Simulation summary

ωB97M-V//ωB97X-D3(BJ) run on gas-phase dissociative electron attachment e⁻ + GaMe2(OEt) → GaMe2 + OEt⁻ (remark: not checked against measurements) finished: reaction threshold energy from thermochemistry at 0 K = 2.46 eV
B2GP-PLYP-D3(BJ)//ωB97X-D3(BJ) run on gaseous CrO2F2, name: difluorodioxochromium (remark: not checked against measurements; the double hybrid and the other functionals disagree) finished: ionisation energy (vertical) = 14.86 eV, adiabatic ionization energy = 14.87 eV, electron affinity (vertical) = 1.57 eV
r2SCAN+rVV10 run on polar o-phase (Pca21) HfO2 (010) film with 6 layers of metal ions and vacuum on both sides, c as the polar axis, uptake of 4 H2O per surface in a 26 Å² cell (remark: not checked against measurements) finished: mean d(M–O_4c) at the surface = 2.16 angstrom, average q_Bader of surface O bound to 4 cations = -1.34 e, mean cation–OH bond distance for 1-fold coordinated OH at the surface = 2.01 angstrom, mean net Bader charge of OH attached to 1 cation at the surface = -0.66 e, ⟨M–OH⟩ bond length for surface OH shared by 2 metal centers = 2.13 angstrom, mean Bader charge of surface μ_2-OH = -0.67 e
PBEsol on HSE06 geometries run on amorphous Al2O3 on β-Ga2O3(-201), O vacancy with added F (charge +1; 0.9 Å into the amorphous Al2O3 from the interface; nearest its centre are F at 0.0 Å, Al at 1.8 Å and Al at 1.8 Å) in a stack (remark: atoms' shifts narrowly missed their lab check; one small model of the interface; the glass has partly ordered) finished: defect-induced ΔE_B(Al 2p) (initial state, averaged over 2 atoms 1.8 Å from the defect center) = 0.95 eV, defect-induced initial-state Al 2p core-level shift for one atom 2.6 Å from the defect center = 0.49 eV, defect-induced initial-state O 1s core-level shift for one atom 2.6 Å from the defect center = 0.49 eV, defect-induced O 1s XPS binding energy shift in the initial-state approximation, averaged over the 2 atoms forming the lower-valued of 2 sets located 2.7 Å from the center of the defect = 0.36 eV, change in O 1s binding energy on introducing the defect (initial-state model, single atom, higher in value of 2 kinds of site 2.7 Å from the defect centre) = 0.49 eV, defect-induced O 1s core-level binding energy shift (initial-state approximation, single atom at 2.8 Å from the defect centre, lower-valued of 2 groups there) = 0.44 eV
HSE06-D3//r2SCAN+rVV10 run on AlEt3 adsorbed on 4H-SiC(0001), with one H on each top Si atom, undissociated, 1.02 molecules/nm² (remark: not checked against measurements; counts from the monomer, though the vapour can be largely dimers) finished: electronic adsorption energy ΔE_ads, exothermic negative = -0.77 eV
ωB97X-D3(BJ) run on gaseous SiCl2(SH)⁺, singlet, cation of: dichloro(sulfanyl)silicon finished: distance between the central Si atom and a coordinating Cl atom = 1.951 angstrom, R_Si–S = 2.025 angstrom, Cl–Si–Cl angle = 119 degrees, smallest angle between Si–Cl and Si–S bonds at the same Si atom = 118 degrees, largest ∠Cl–Si–S = 123 degrees
dielectric-dependent range-separated hybrid r2SCAN run on Nb_Ti point defect in suspended monolayer TiS3 (remark: a charge is only barely stable) finished: lowest-energy charge state for a mid-gap Fermi level = 0.00 e, maximum stable defect charge q_max = 1 e, stable charge state, min. = -1 e
ωB97M-V//r2SCAN+rVV10 run on clean CaO(100), reaction Ca(Me2amd)2* + 2 H* (on O) → Ca vacancy holding 2 H + Ca(Me2amd)2(g) (Me2amd = N,N'-dimethylacetamidinate) at a top Ca atom (originally bonded to 5 O), cell area 1.37 nm² (remark: not checked against measurements; a state may be metastable) finished: desorption energy (E_des) of the etch product = 3.92 eV
r2SCAN+rVV10 on rescaled r2SCAN geometries run on cubic elemental rhodium (Fm-3m), bound vacancy–fluorine pair, equilibrated vacancies, P_HF = P_H2 = 1 bar, provided no compound phase forms (remark: not checked against measurements) finished: log₁₀ solubility of F (F/host atomic ratio) at 100 °C = -53.0, log₁₀ solubility of F (F/host atomic ratio) at 400 °C = -30.5, log₁₀ solubility of F (F/host atomic ratio) at 800 °C = -20.0
r2SCAN+rVV10 with HSE06 band edges run on rhombohedral Sb2Te3 (R-3m), interstitial Ru (remark: an unsure finite-size correction; a lower state may be missing; spin-orbit coupling matters here, and is left out; less sure for a partly filled d or f shell; a charge may not be stable; this method missed its lab check) finished: (+/2-) defect level above the top of the valence band = 0.20 eV, (+/2-) defect level below the bottom of the conduction band = 0.23 eV
rev-vdW-DF2 run on *NH2 → *NH + *H on t-WSi2(112) (tetragonal phase, Si-terminated) (remark: this method missed its lab check; the surface itself rearranges) finished: forward barrier E_a,fwd, referenced to the adsorbed reactant = 1.69 eV
r²SCAN run on amorphous In-Ga-Zn oxide (In:Ga:Zn = 4:2:3), O atom (bonded to 2 In and 1 Ga; 3.39 Å from the defect) at an O vacancy (charge 0; the missing O was bonded to 1 In and 2 Ga; nearest metals Ga at 1.5 Å, In at 1.7 Å, Ga at 2.9 Å, In at 3.0 Å and Zn at 3.2 Å) (remark: such values missed their lab check; a learned potential made the glass) finished: ¹⁷O C_Q = 4.42 MHz, EFG asymmetry parameter η = 0.55
LDA on r2SCAN+rVV10 geometries run on free-standing ZrO2 slab (parent phase: tetragonal P42/nmc, orientation: (001), cation layers: 6), Miller indices referred to a 3.6 × 3.6 × 5.2 Å cell, 4 H2O adsorbed per 26 Å² surface cell on each side (remark: not checked against measurements; it may have no barrier to the lower form; only metastable) finished: E_form from bulk monoclinic P21/c and free molecular H2O at 0 K = -420.0 meV per cation
HSE06 ΔSCF on r2SCAN geometries run on a-InGaZnO (In:Ga:Zn = 1:1:2), O atom (neighbours Ga at 1.84 Å (which has 4 O), Ga at 1.85 Å (3 O), In at 2.13 Å (6 O); 2.73 Å from the defect) at an O vacancy holding one H (charge +1; as H on metal; the missing O was bonded to 2 Ga and 1 Zn; nearest metals Ga at 1.8 Å, Ga at 2.1 Å, Ga at 3.2 Å, Zn at 3.4 Å and Zn at 3.4 Å) (remark: not checked against measurements; a learned potential made the glass; includes a lasting rearrangement of the glass; without the cell's charged background, about 0.2 eV higher per unit of positive charge) finished: E_B(O 1s) − ⟨E_B(O 1s, defect-free film)⟩ = 0.46 eV
r2SCAN+rVV10 run on one Zr atom on a freestanding ML h-BN membrane with a double-vacancy (DV) defect, activated state for permeation through the membrane (remark: an electronic state is unsure) finished: distance from the sheet's mid-plane = 0.00 angstrom, Bader charge on the Zr atom = 1.73 e, local magnetic moment on the Zr atom from Hirshfeld partitioning = 1.13 Bohr magnetons, M_tot = 0 Bohr magnetons, nearest-neighbor Zr–N distance = 1.99 angstrom, nearest-neighbor Zr–B distance = 2.31 angstrom
PBEsol on HSE06 geometries run on diamond cubic elemental silicon (Fd-3m), vacancy-H pair (V_Si–H_i), charge 0, spin 1/2, about Cs symmetry, nucleus: Si with 4 Si at 2.34 to 2.38 Å, 5.95 Å from the atom with the most spin, mean of 2 alike finished: N↑ − N↓ in the atom's Voronoi cell = 0.022 electrons